Computed values

compound & system & theory & remark & bond-averaged ICOHP before surface treatment for the retained back bonds to tantalum of a raised surface nitrogen atom binding 2 added H [eV] & average ICOHP of the intact N–Ta back bonds after modification for a lifted surface N atom bonded to 2 added H [eV] \\
\hline
H-adsorbed cubic TaN(100) (θ = 10.4 H/nm², initially adsorbate-free surface) & 0.77 nm² surface cell & r²SCAN+rVV10 & a rebuilt layer, which a real surface needn't reach; from a provisional projection; the slab may be too thin; the starting surface has a lower form & -3.30 & -4.17 \\